The reaction SiH3CH3(g) → SiH2CH3* + H* (dissociative adsorption) at two neighbouring rebonded atoms at a step's foot (bare Si and bare Si) on otherwise H-covered Si(001)-2×1 with rebonded SB steps (4.73 nm² cell) was studied in transition-state theory on rev-vdW-DF2//r2SCAN+rVV10 (remark: r2SCAN+rVV10 missed its lab check on barriers; the saddle may be that of another motion), where its log10 of the reaction rate per free site in s⁻¹ from the gas at 1 Torr and 600 °C equals 4.3, its log10 of the reaction rate per free site in s⁻¹ from the gas at 1 Torr and 800 °C equals 4.0, its log10 of the reaction rate per free site in s⁻¹ from the gas at 1 Torr and 1000 °C equals 3.8, its common logarithm of the rate constant in s⁻¹ for the adsorbed reactant to cross the barrier at 400 °C equals 11.6, its common logarithm of the rate constant in s⁻¹ for the adsorbed reactant to cross the barrier at 600 °C equals 11.8 and its common logarithm of the rate constant in s⁻¹ for the adsorbed reactant to cross the barrier at 800 °C equals 11.8.
a 3-atom Cu cluster on chlorinated monoclinic HfO2(-111), with 2.3 terminal Cl and 6.9 bridging Cl per nm² (energetically lowest form found, including reactive binding to the surface) was studied in rev-vdW-DF2 (remark: the same calculation in r2SCAN+rVV10 missed its lab check; it reacts with the surface, and a lower structure may well be missing; the program warned about an electronic state), where its energy gain per atom on clustering of isolated adatoms (positive if clustering is favourable) equals 0.52 eV, its energy per atom above the bulk-metal reference equals 1.38 eV and its binding energy per atom relative to free atoms (positive = bound) equals 2.21 eV.
A V_{Al} center in corundum (Al2O3) (energetically preferred configuration in each charge state) was studied in HSE (remark: the supercell may bias an open shell's anisotropy; not checked against measurements), where its dE_f/dε_∥ ((001) biaxial strain, tension positive, charge state -2, EF = E_VBM) equals -232 meV/%, its rate of change of the formation energy with uniaxial-stress tensile strain along [100], q = -2, Fermi energy at the valence band edge, lowest value over orientations equals -95 meV/% and its upper limit over orientations of the formation energy vs. tensile strain slope, uniaxial stress along [100], charge -2, Fermi energy at the valence band edge equals -68 meV/%.
H loss from SiH3N(CH3)2* to give SiH2N(CH3)2* and H* on the Si-terminated (210) facet of HfSi (axis convention b < c < a) was studied in harmonic transition-state theory on rev-vdW-DF2 (remark: this method missed its lab check on barriers), where its log10 of the forward rate coefficient in s⁻¹ at 200 °C equals 12.8, its log10 of the forward rate coefficient in s⁻¹ at 300 °C equals 12.9, its log10 of the forward rate coefficient in s⁻¹ at 400 °C equals 12.9, its log10 of the reverse rate constant in s⁻¹ at 300 °C, per site at unit coverages equals 10.4 and its log₁₀ of the surface reaction probability per collision from the gas phase at 300 °C equals 0.0.
A Ga atom (bonded to 4 O; 3.59 Å from the defect) at an O vacancy (charge 0; the missing O was bonded to 3 In; nearest metals In at 1.8 Å, In at 2.3 Å, In at 2.3 Å, Ga at 3.6 Å and Zn at 3.6 Å) in amorphous InGaZnO4 with a low mass density of 5.53 g cm⁻³ was studied in LAK on r2SCAN geometries (remark: such values missed their lab check; a learned potential made the glass), where its nuclear quadrupole coupling constant C_Q of ⁷¹Ga equals -11.9 MHz.
the prereaction complex for the ligand exchange NbBr5(g) + AlH(CH3)2(g) → NbHBr4(g) + Al(CH3)2Br(g) (spin singlet) was studied in ωB97X-D3(BJ), where its Al–Br distance (bond formed in the reaction) equals 2.68 Å and its bond order (Mayer) of the Al–Br bond formed on going from reactants to products equals 0.30.
Within rev-vdW-DF2, Mn_3 cluster on the clean GaN(10-10) surface (lowest-energy geometry found, no chemical reaction with the support) (remark: the same calculation in r2SCAN+rVV10 missed its lab check) is found to have an energy gain per atom on clustering of isolated adatoms (positive if clustering is favourable) of 0.18 eV, an energy required to detach a single atom from the cluster onto the bare surface as an isolated adatom of 0.15 eV and a binding energy per atom relative to free atoms (positive = bound) of 2.51 eV.
Within r²SCAN, O interstitial in amorphous Ga-Zn-O (Ga:Zn = 2:1) (charge -2, as an oxide ion, with O bonded to Ga at 1.89 Å, Ga at 1.94 Å, Ga at 2.00 Å) (remark: a learned potential made the glass) is found to have a highest harmonic frequency from a partial Hessian of the defect atoms only of 576 cm⁻¹ and a Bader charge q_Bader of that O of -1.33 e.
gaseous GeHEt⁺ (doublet, cation of: ethylhydridogermanium) was studied in ωB97X-D3(BJ), where its germanium–hydrogen distance (centre to ligand) equals 1.554 Å, its germanium–carbon distance (centre to ligand) equals 1.949 Å and its C-Ge-H bond angle equals 116 degrees.
[Hg(H2O)6]²⁺(aq) (octahedral, S = 0) was studied in ωB97M-V/SMD//B3LYP-D4 with no outer waters, where its lowest Hg–OH2 Wiberg bond index equals 0.12 and its Hg–H₂O Wiberg bond order (highest value) equals 0.13.
Within r2SCAN+rVV10, wurtzite GaN with B on 8.33% of the cation sites ((0001) film at +2% biaxial strain, one quasi-random Ga44B4N48 cell) (remark: the same calculation in HSE06 missed its lab check) is found to have a calculated bandgap energy (counting any defect levels) of 2.36 eV.
Within ωB97M-V/SMD//B3LYP-D4, the aqueous oxidation of the Si-H bond of Si(GeH3)2(OH)-H (a cluster model of SiGe) by H2O2 (3 further explicit waters, etchant at 1 mol/L, multistep oxidation) (remark: this method missed its lab check) is found to have a reactant complex (RC) electronic energy relative to infinitely separated reactants of -36.8 kJ/mol, a ΔEel(separated reactants → TS1, Si–O formation + H transfer) of 21.7 kJ/mol, an electronic energy of the adduct intermediate relative to the separated reactants of 21.1 kJ/mol, an electronic energy of the second transition state relative to the separated reactants (H-O forms, Si-H breaks, O-O breaks and H transfer) of 68.5 kJ/mol and an electronic energy change from the isolated reactants to the product complex of -483.1 kJ/mol.
An O atom (bonded to 1 S at 1.53 Å and 1 Al at 1.87 Å with an angle of 149°; 0.0 Å from the defect's centre; 0.2 Å into the amorphous Al2O3 from the interface) at an O dangling bond (backed by one Al) (charge +1; 0.2 Å into the amorphous Al2O3 from the interface) in a stack of single-layer MoS2 with an amorphous Al2O3 overlayer was studied in HSE06 on HSE06+D3(BJ) geometries (remark: one small model of the interface; atoms move off their sites), where its IAO partial charge on O in the ground state equals -0.80 e.
A H_{i} center in wurtzite BeO (P63mc) (charge -1, atom: Be with 1 H at 1.43 Å and 4 O at 1.68 to 1.85 Å, 1.4 Å from the defect) was studied in HSE06 ΔSCF on r2SCAN geometries (remark: such values missed their lab check, which had only other elements), where its Be 1s BE shift vs. pristine crystal equals -0.84 eV.
Within r2SCAN+rVV10//rev-vdW-DF2, the reaction AlH2(Cp)* → AlH(Cp)* + H* on Al/Ir-terminated IrAl(110) (remark: the same calculation in rev-vdW-DF2 missed its lab check; a bond is so stretched that an adsorbate may be little more than its pieces; the saddle has no imaginary mode on a rigid slab) is found to have a transition-state energy relative to the adsorbed reactant of 0.26 eV.
Within HSE06 (partly with r2SCAN force constants) + T-matrix and Boltzmann transport, an As_{In} center in bixbyite In2O3 (In(S6) site, q = +2, without phonon-carrier scattering, n_def = 1e20 cm⁻³) (remark: the same calculation in r2SCAN missed its lab check on dopants that give free carriers; the defect's scattering is probably a little low) is found to have a mean phonon-defect scattering rate at 0.5 THz (force-constant perturbation only) of 0.011 ns⁻¹, a mean phonon-defect scattering rate at 1 THz (force-constant perturbation only) of 0.17 ns⁻¹, a mean phonon-defect scattering rate at 1.5 THz (force-constant perturbation only) of 0.94 ns⁻¹, a mean phonon-defect scattering rate at 2 THz (force-constant perturbation only) of 3.3 ns⁻¹, a mean phonon-defect scattering rate at 3 THz (force-constant perturbation only) of 37 ns⁻¹ and a mean phonon-defect scattering rate at 4 THz (force-constant perturbation only) of 86 ns⁻¹.
The ligand transfer O* + NbF5 → O-NbF4* + F*, which hands F to a top Ti atom (originally bonded to 5 O) on pristine rutile TiO2(110) (lateral cell area of 1.15 nm²) was studied in RPBE//r2SCAN+rVV10 (remark: not checked against measurements; a higher saddle may lie on the way; sensitive to the slab's thickness), where its activation energy from the adsorbed state equals -0.06 eV, its saddle-point energy relative to the separated reactants equals -0.02 eV, its reverse reaction barrier equals 0.26 eV and its effective activation energy Ea,eff (largest uphill climb from any state to a later one) equals 0.04 eV.
Within r2SCAN + T-matrix and Boltzmann transport, a Zr_{Si} center in 3C-SiC (F-43m) (neutral charge state) (remark: this method missed its lab check; may not be converged in the phonon mesh) is found to have a defect density threshold for 10% suppression of κph at room temperature of 1.9e+18 cm⁻³ and a defect density threshold for 50% suppression of κph at room temperature of 5.7e+19 cm⁻³.
An O atom (bonded to 2 Si at 1.71 to 1.77 Å and 1 Hf at 2.13 Å; 1.5 Å from the defect's centre; 0.7 Å into the amorphous SiO2 from the interface) at an O vacancy (charge +2; 0.3 Å into the amorphous HfO2 from the interface) in a stack of amorphous HfO2 on amorphous SiO2 was studied in PBEsol ΔSCF on HSE06 geometries (remark: atoms' shifts narrowly missed their lab check; one small model of the interface; includes a wider rearrangement of the stack; atoms move off their sites; includes this model's interface dipole), where its EB − ⟨EB⟩ for O 1s (average taken inside the amorphous HfO2 without the defect) equals 3.46 eV, its initial-state component of the O 1s binding-energy shift, referenced to the average peak position inside the pristine a-HfO2 equals 2.43 eV and its core-hole relaxation contribution to the O 1s chemical shift vs. the defect-free a-HfO2 interior average equals 1.03 eV.
Within ωB97X-D3(BJ), gaseous Ni(CH2CHCH2)(CH3O) is found to have a total dipole moment of 2.81 D.
Within r2SCAN+rVV10//rev-vdW-DF2, the reaction C6H6* → cyclo[CCHCHCHCHCH]* + H* on Al-terminated γ-TiAl(110) (remark: not checked against measurements; the slab's lower magnetic state isn't used) is found to have a reaction energy at infinite separation of the adsorbed species of 0.19 eV.
the elementary step C2H5* → CH3CH* + H* at the Co/Si-terminated (100) surface of CoSi was studied in RPBE//rev-vdW-DF2 (remark: not checked against measurements), where its reaction energy at infinite separation of the adsorbed species equals 0.46 eV.
the aqueous cleavage of the Ge-S bond of Ge(OH)3-SGeH3 (a cluster model of sulfur-passivated germanium) by acid hydrolysis with H3O⁺ (plus 3 explicit H2O, etchant conc. 1 M, proceeding associatively) was studied in ωB97M-V/C-PCM//B3LYP-D4 (remark: this method missed its lab check; the change with temperature is unreliable; probably too high, as the hydronium must stay beside the bond), where its log10 of the reaction rate per bond in 1/s from the Eyring equation at 80 °C with 1 M etchant equals -4.3 and its log10 of the reaction rate per bond in 1/s from the Eyring equation at 160 °C with 1 M etchant equals -3.2.
An O atom (bonded to 2 In, 1 Ga and 1 Zn at 1.94 to 2.25 Å) in amorphous In-Ga-Zn-O (In:Ga:Zn = 1:3:2) (defect-free quenched configuration #1) was studied in r²SCAN (remark: such values missed their lab check; a learned potential made the glass), where its ¹⁷O NMR quadrupolar coupling parameter C_Q equals 2.39 MHz and its EFG tensor asymmetry equals 0.72.
Within r2SCAN+rVV10, titanium-doped Hf0.5Zr0.5O2, antipolar orthorhombic phase (Pbca), dopant concentration 6.25% of cation sites (-2% biaxial strain relative to the polar phase's (111) plane, lowest-energy orientation for this phase, one Hf15Zr15Ti2O64 SQS cell) (remark: not checked against measurements) is found to have a short lattice constant of the pseudocubic cell of 4.962 Å, an intermediate pseudo-cubic cell parameter of 5.017 Å and a longest pseudocubic axis of 5.190 Å.
Within r²SCAN, an O atom (neighbours Ga at 1.85 Å (which has 4 O), Ga at 1.87 Å (5 O), Zn at 2.08 Å (4 O)) in amorphous Ga-Zn oxide (Ga:Zn = 5:1) (defect-free, quenched sample 2) (remark: not checked against measurements; a learned potential made the glass) is found to have an initial-state O 1s core-level binding energy shift relative to the O average in the defect-free film of 0.07 eV.
Tricarbonyl(trimethylenemethane)ruthenium adsorbed on a full inhibitor layer of butyltrihydroxysilane (bound by Si(nBu)(OH)3 → SiC4H11O3* + H*; 2.8 per nm²) on methylated amorphous SiO2 (a model of SiOCH), with 2.8 Si-CH3 and 1.4 OH per nm² (1.45 nm² cell) was studied in transition-state theory on HSE06-D3(BJ)//r2SCAN+rVV10 (remark: not checked against measurements; one patch of a glass that a learned potential made; the slab may have a lower form; with estimated vibrations), where its Ea(molecular desorption, 250 °C) in the Arrhenius rate law equals 0.47 eV, its lg(k_des/s⁻¹), molecular desorption, T = 150 °C equals 11.9 and its lg(k_des/s⁻¹), molecular desorption, T = 250 °C equals 13.0.
The reaction PH3(g) → PH2* + H* (dissociative adsorption; PH2 goes to the Al atom and H to the As atom) at two bonded surface atoms (bare Al and bare As) on AlAs(110) surface without adsorbates (1.36 nm² slab cell) was studied in r2SCAN+rVV10 (remark: this method missed its lab check on barriers), where its activation energy from the adsorbed state equals 1.38 eV, its ΔETS with reactants at infinite separation as reference equals 0.37 eV and its Ea,rev equals 1.03 eV.
the reactant complex of the gas-phase oxidative addition Ru(tmm)(CO)2 + CH3OH → RuH(CH3O)(tmm)(CO)2 (singlet; tmm: trimethylenemethane) was studied in PW6B95-D3(BJ)//ωB97X-D3(BJ) (remark: not checked against measurements), where its ΔH(298 K) relative to separated reactants equals -69.2 kJ/mol.
Within GGA-PBEsol, O in place of N in the a-HfO2 stack between TaN(001) electrodes (in the electrode, 4.5 Å from interface 1, coordinated by 6 Ta, 8.0×10¹³ cm⁻²) (remark: one site in one model) is found to have a QTAIM atomic charge of O of -1.39 e.
Within RPBE on rescaled rev-vdW-DF2 geometries, subsurface carbon occupying an interstitial position in Nb(110) (areal carbon concentration 1.6 nm⁻², lowest-energy configuration with the atom in the first 2.15 Å below the surface) (remark: the same calculation in rev-vdW-DF2 missed its lab check on pure metals) is found to have an absorption energy (C referenced to gas-phase CH4 − 2 H2, negative = exothermic) of 0.61 eV and an energy referenced to carbon adsorbed on the surface of 0.01 eV.
a free-standing (01-11) film of 6 cation layers cut from hexagonal (P-3m1) La2O3 (indices based on a 3.9 × 3.9 × 6.1 Å unit cell, 2×1 supercell, coverage of 1 H2O per 55 Å² on each side) was studied in r2SCAN+rVV10 (remark: not checked against measurements), where its average nearest-neighbour bond length in cation plane 1 counted inwards from the surface (mean of upper and lower faces) equals 2.406 Å, its average nearest-neighbour bond length in cation plane 2 counted inwards from the surface (mean of upper and lower faces) equals 2.449 Å and its average nearest-neighbour bond length in cation plane 3 counted inwards from the surface (mean of upper and lower faces) equals 2.449 Å.